Simulation summary

We ran HSE06 on Li4AgAu3Te4 (#12) and found that its calculated smallest direct gap is 2.417 eV.
When ordered Ga0.6Al0.4P0.8Sb0.2 (#160) is calculated with HSE06, the calculated smallest direct gap is 0.733 eV and the hole effective mass (harmonic mean over directions) is 0.221 m_0.
We ran WC on Ba2CaGeTe4 (#10) and found that its calculated smallest direct gap is 1.531 eV.
We ran HSE12s on Sn2SiGe3 (#8) and found that its calculated smallest direct gap is 0.434 eV.
We ran GW (G₀W₀@HSE06) on ordered Na0.5Li0.5BeSb (#164) (+3.6% uniaxial strain along [11-20]) and found that its calculated smallest direct gap is 1.962 eV.
We ran SG4 on CsSnGaF6 (#1) (-3.6% uniaxial strain along [001]) and found that its calculated smallest direct gap is 4.685 eV.
When K4CdP2 (#166) is calculated with DD-RSH-CAM, the calculated smallest direct gap is 2.118 eV.
We ran HSE06 on Ba3Ca3Bi2SbH3 (#155) (at 8 GPa) and found that its calculated smallest direct gap is 0.818 eV.
We ran LDA on perovskite KZnF3 (Pm-3m) (+3% biaxial strain in the (001) plane, other dimensions held) and found that its calculated smallest direct gap is 4.901 eV.
We ran HSE06 on YAlF6 (#225) (+3% biaxial strain in the (001) plane) and found that its calculated smallest direct gap is 9.215 eV, its E(ε) − E(0) is 21.34 meV per atom and its average in-plane stress (tensile positive) is 6.727 GPa.
When RbZn4P3 (#166) (on the lattice of KZn4P3) is calculated with HSE06, the calculated smallest direct gap is 1.224 eV.
We ran evGW@r2SCAN on ordered ZnS0.25Se0.25Te0.5 (#111) and found that its calculated smallest direct gap is 2.290 eV.
When La3O4Br (#123) is calculated with optB86b-vdW, the calculated smallest direct gap is 2.995 eV.
We ran N12-SX on Sn3Se4TeS (#8) and found that its calculated smallest direct gap is 1.379 eV.
When ScSb2Se2S2Br (#12) (+2% uniaxial strain along [010], other dimensions held) is calculated with DD-r2SCANH, the calculated smallest direct gap is 2.049 eV.
When Ag3SiF7 (#8) is calculated with N12-SX, the calculated smallest direct gap is 2.955 eV.